Simulation summary

| formula | symmetry | system | theory | minimum He-O distance [angstrom] | minimum He-Ir distance [angstrom] | shortest distance from He to any O site of the undistorted host lattice [angstrom] | jump length of He [angstrom] |
|---|---|---|---|---|---|---|---|
| tetragonal IrO2 | P42/mnm | interstitial He diffusion, highest saddle point on the [001] migration path, He adjacent to 4 O and 4 Ir | r2SCAN | 1.97 | 2.42 | 1.82 | 1.59 |